DFT results

With r2SCAN+rVV10, for its lowest face, we obtain for YTeSe (space group Immm) a surface energy of 0.47 J/m² and a work function of 5.04 eV.